Crystal	Symmetry	Theory	Result
CsKWF6	P-31c	r2SCAN+U shifted to the HSE06 gap	refractive index at 589 nm (E ⊥ c) 1.46; refractive index along the c axis at 589 nm 1.45
LiBaBiS3	Pnma	r2SCAN shifted to the HSE06 gap	index of refraction for a-polarized light (589 nm) 3.35; n (E ∥ b, λ = 589 nm) 3.06; refractive index along the c axis at 589 nm 2.85